DFT results

r2SCAN's bands fitted to HSE06's (with spin-orbit coupling) run on Cd3Te2Se (Imm2), temperature: 600, bands: hse06, carriers: holes, doping: 19 finished: HSE06 band gap of the underlying bands, including spin–orbit coupling = 1.19 eV
Boltzmann equation in r2SCAN+U run on FeTi2O5 (Cmcm), temperature: 166 finished: mean relative phonon linewidth at 166 K (BTE, r2SCAN+U) = 1.41 %, proportion of κ_lat due to intermode phonon tunnelling at 166 K (Boltzmann transport, r²SCAN+U) = 2.07 %